A Sn dopant on a Se site (SnSe) in ordered Mg0.25Zn0.75Se (P-43m) (an ordered alloy) was studied in r2SCAN meta-GGA (remark: the spin is unsure; this charge state isn't settled), where its Sn site-projected magnetic moment inside the PAW augmentation sphere, defect charge +3 equals 0.28 μB, its Sn site-projected magnetic moment inside the PAW augmentation sphere, defect charge +1 equals 0.27 μB and its Sn site-projected magnetic moment inside the PAW augmentation sphere, defect charge -1 equals 0.29 μB.